Task: estimate the HSE06 result for interstitial O near the interface of orthorhombic HfO2(100) on amorphous SiO2 (6.2 Å into the amorphous SiO2 from interface 2, bonded to 2 Si at charge 0, bonded to 2 Si at charge -2) (remark: one site in one model; a metastable level; the defect moves or rebonds away from this site; its depth differs with its charge; this method missed its lab check).
Answer: trap energy above the o-HfO2 valence band maximum, 0/-1 transition 3.20 eV, transition level below conduction band of orthorhombic HfO2 (0/-1) 2.83 eV, ε(0/-1) − E_VBM, a-SiO2 3.72 eV, E_C − E_t (0/-1, a-SiO2) 3.75 eV, trap energy above the o-HfO2 valence band maximum, -1/-2 transition 2.54 eV and transition level below conduction band of orthorhombic HfO2 (-1/-2) 3.49 eV